HSE06 predicts that a (110)-oriented Sr5N2Se2 surface in C2/m, no. 12 (9.2 Å thick layer) has an ionization potential of 4.04 eV.

HSEsol gives a (101)-oriented Ba2Sr4Bi3O2 surface in I4/mmm, no. 139 (9.9 Å thick layer) a D(E) averaged from about 0.2 eV below to about 0.2 eV above E_F of 0.585 states/eV per atom.

PBEsol gives a (001)-oriented V2TiO5 surface in Cmcm, no. 63 (14.6 Å thick layer) a magnetic moment of 0.50 Bohr magnetons per atom.

PBEsol predicts that CaAu2AgAl2 in P-3m1 has a frequency of the lowest Γ-point optical mode (negative values denote imaginary frequencies) of 68.14 cm^-1.

r2SCAN gives a (110) film of HfTiMnRh (about 9 Å thick) (remark: doubtful) a calculated VBM–CBM gap of 0.00 eV.

AM05 gives CaLa5Au6 in C2/m, no. 12 a D(E) averaged from about 0.4 eV below to about 0.4 eV above E_F of 0.858 states/eV per atom.

r2SCAN predicts that a (010)-oriented Ba2BiSbO6 surface in C2/m, no. 12 (12.0 Å thick layer) has an E_surf of 0.89 J/m2.

PBEsol predicts that a neutral lanthanum-site vacancy (site 1 of 5) in MgLa12In3 in P4/mmm, no. 123 (supercell size: 32 atoms, reference: pure elements) has a defect formation energy of 1.10 eV.